Computed values

Within DFT-r2SCAN, ADA (NH6AsO4) (#122) is found to have an As 4p electron count per atom (filled states) of 1.2, an As 4p-band center vs. VBM (occupied states) of -4.03 eV, an O 2p electron count per atom (filled states) of 5.0 and an O 2p-band center vs. VBM (occupied states) of -1.82 eV. Within DFT-r2SCAN, CsCl-type PdIn is found to have a Pd 4d electron count per atom (filled states) of 9.4, a normalized first moment of the occupied Pd 4d projected density of states about EF of -3.35 eV, an In 5s electron count per atom (filled states) of 1.0, a normalized first moment of the occupied In 5s projected density of states about EF of -6.81 eV, an In 5p electron count per atom (filled states) of 2.1 and a normalized first moment of the occupied In 5p projected density of states about EF of -3.91 eV.